First-principles data

Au on Ga's site at the Ga core of the perfect 60° dislocation in GaAs in F-43m (Burgers vector 1/2⟨110⟩, line along ⟨110⟩, glide plane (111), core structure: glide set, with a 5/7 ring and a single period, one defect per 16.0 Å of line) was studied in HSE06 on r2SCAN geometries (remark: the same calculation in r2SCAN missed its lab check in Si), where its defect–dislocation binding energy for q = 0, positive for attraction equals 1.80 eV. Zr-site Si at an ⟨a⟩ edge dislocation of the prismatic slip system in Zr in P6_3/mmc (Burgers vector 1/3⟨11-20⟩, line along [0001], glide plane (1-100), one defect per 10.2 Å of line) was studied in DFT-PBEsol (remark: the same calculation in r2SCAN missed its lab check in other metals), where its defect–dislocation interaction energy, with attraction counted as positive equals 0.62 eV. Within dielectric-dependent r2SCAN hybrid on r2SCAN geometries, substitutional S on the C site at the C-core vacancy-type Frank partial in SiC in P6_3mc (4H polytype, Burgers vector 1/4[0001], line along ⟨11-20⟩, fault plane (0001), lowest core structure found, one defect per 12.3 Å of line) (remark: the same calculation in r2SCAN missed its lab check in Si) is found to have a defect–dislocation interaction energy at E_F = E_g/2 above the VBM, attraction counted as positive, charge +1 at the core and +2 in bulk of 1.84 eV. Within dielectric-dependent r2SCAN hybrid on r2SCAN geometries, As on Ge's site at the perfect screw dislocation in Ge in Fd-3m (Burgers vector 1/2⟨110⟩, line along ⟨110⟩, core structure: glide set, reconstructed with a double period, one defect per 16.1 Å of line) (remark: the same calculation in r2SCAN missed its lab check in Si; the clean core has a lower form, which was corrected for; an electronic state is unsure) is found to have a dislocation binding energy (positive = attractive), E_F at 48% of the gap above the VBM, charge 0 at the core and +1 in the bulk of 0.23 eV. Tellurium on the antimony sublattice at the Al-core 30° Shockley partial dislocation in AlSb in F-43m (Burgers vector 1/6⟨112⟩, line along ⟨110⟩, glide plane (111), core structure: glide set, with its core atoms paired along the line, one defect per 17.5 Å of line) was studied in dielectric-dependent r2SCAN hybrid on r2SCAN geometries (remark: the same calculation in r2SCAN missed its lab check in Si; includes the potential of a charged line, which depends on the cell), where its defect–dislocation binding energy for q = +1, positive for attraction equals 0.35 eV. Cu_Au at the 60° 1/2⟨110⟩ dislocation in Au in Fm-3m (Burgers vector 1/2⟨110⟩, line along ⟨110⟩, glide plane (111), one defect per 8.7 Å of line) was studied in DFT-PBEsol (remark: the same calculation in r2SCAN missed its lab check in other metals), where its defect–dislocation interaction energy, with attraction counted as positive equals 0.11 eV. Within dielectric-dependent r2SCAN hybrid on r2SCAN geometries, magnesium on the gallium sublattice at the Sb-core 90° Shockley partial dislocation in GaSb in F-43m (Burgers vector 1/6⟨112⟩, line along ⟨110⟩, glide plane (111), core structure: glide set, with the double-period reconstruction, one defect per 17.3 Å of line) (remark: the same calculation in r2SCAN missed its lab check in Si; includes the potential of a charged line, which depends on the cell; an electronic state is unsure) is found to have a defect–dislocation binding energy for q = -1, positive for attraction of 0.65 eV. Within HSE06 on r2SCAN geometries, carbon on the phosphorus sublattice at the In-core 30° Shockley partial dislocation in InP in F-43m (Burgers vector 1/6⟨112⟩, line along ⟨110⟩, glide plane (111), core structure: glide set, with its core atoms paired along the line, one defect per 16.7 Å of line) (remark: the same calculation in r2SCAN missed its lab check in Si; includes the potential of a charged line, which depends on the cell) is found to have a dislocation binding energy (positive = attractive), E_F at 65% of the gap above the VBM, charge +1 at the core and -1 in the bulk of 0.62 eV and a defect–dislocation binding energy for q = -1, positive for attraction of 0.04 eV. Substitutional Be on the Si site at the Lomer dislocation core in Si in Fd-3m (Burgers vector 1/2⟨110⟩, line along ⟨110⟩, glide plane (001), core structure: 5/7 ring, one defect per 15.4 Å of line) was studied in DFT-r2SCAN (remark: this method missed its lab check; the crystal between the cell's cores is strongly sheared), where its segregation energy to the dislocation with E_F at VBM + 0.21 eV, sign chosen so that positive means attraction equals 0.70 eV and its segregation energy to the dislocation with E_F at VBM + 0.54 eV, sign chosen so that positive means attraction equals 0.62 eV. Within HSE06 on r2SCAN geometries, magnesium on the aluminum sublattice at the As-core 90° Shockley partial dislocation in AlAs in F-43m (Burgers vector 1/6⟨112⟩, line along ⟨110⟩, glide plane (111), core structure: glide set, with the double-period reconstruction, one defect per 16.1 Å of line) (remark: the same calculation in r2SCAN missed its lab check in Si; includes the potential of a charged line, which depends on the cell) is found to have a defect–dislocation binding energy for q = -1, positive for attraction of 0.83 eV. Within RPBE on PBEsol geometries, Ni on Pt's site at the 1/2⟨110⟩ 60° dislocation in Pt in Fm-3m (Burgers vector 1/2⟨110⟩, line along ⟨110⟩, glide plane (111), one defect per 8.3 Å of line) (remark: the same calculation in r2SCAN missed its lab check in other metals; relaxed with another moment than this method's) is found to have a defect–dislocation interaction energy, with attraction counted as positive of 0.07 eV. Within HSE06 on r2SCAN geometries, interstitial Na at the threading mixed (a+c) dislocation in GaN in P63mc (Burgers vector 1/3⟨11-23⟩, line along [0001], glide plane (1-100), lowest core structure found, one defect per 10.4 Å of line) (remark: the same calculation in r2SCAN missed its lab check in Si; the core shifts or is rebuilt, so it depends on the defects' spacing; may not be converged with the cell's size; the clean core glided as it trapped holes) is found to have a segregation energy to the dislocation with E_F at VBM + 1 eV, sign chosen so that positive means attraction of 3.05 eV and a segregation energy to the dislocation with E_F at VBM + 2.79 eV, sign chosen so that positive means attraction of 4.79 eV. S on Te's site at the Te core of the 30° Shockley partial in CdTe in F-43m (Burgers vector 1/6⟨112⟩, line along ⟨110⟩, glide plane (111), lowest core structure found, one defect per 18.5 Å of line) was studied in HSE06 on r2SCAN geometries (remark: the same calculation in r2SCAN missed its lab check in Si), where its defect–dislocation binding energy for q = 0, positive for attraction equals 0.16 eV. Within DFT-r2SCAN, Mg interstitial at an a-type TED in AlN in P6_3mc (Burgers vector 1/3⟨11-20⟩, line along [0001], glide plane (1-100), core structure: 4 ring, one defect per 10.0 Å of line) (remark: this method missed its lab check in Si; the clean core has a lower form, which was corrected for; the core shifts or is rebuilt, so it depends on the defects' spacing) is found to have a defect–dislocation interaction energy at E_F = E_g/2 above the VBM, attraction counted as positive, charge 0 at the core and +2 in bulk of 5.09 eV, a defect–dislocation binding energy for q = +2, positive for attraction of 3.36 eV, a defect–dislocation binding energy for q = +1, positive for attraction of 6.34 eV, a defect–dislocation binding energy for q = 0, positive for attraction of 8.45 eV and a defect–dislocation binding energy for q = -1, positive for attraction of 10.60 eV. Within DFT-PBEsol, helium interstitial at an edge dislocation with Burgers vector b = 1/2⟨111⟩ in Ta in Im-3m (Burgers vector 1/2⟨111⟩, line along ⟨112⟩, glide plane (110), one defect per 8.0 Å of line) (remark: the same calculation in r2SCAN missed its lab check) is found to have a defect–dislocation interaction energy, with attraction counted as positive of 0.65 eV. Within dielectric-dependent r2SCAN hybrid on r2SCAN geometries, germanium on the boron sublattice at the As-core 30° Shockley partial dislocation in BAs in F-43m (Burgers vector 1/6⟨112⟩, line along ⟨110⟩, glide plane (111), core structure: glide set, with its core atoms paired along the line, one defect per 13.5 Å of line) (remark: the same calculation in r2SCAN missed its lab check in Si; includes the potential of a charged line, which depends on the cell) is found to have a defect–dislocation interaction energy at E_F = E_g/2 above the VBM, attraction counted as positive, charge -1 at the core and +1 in bulk of 0.83 eV.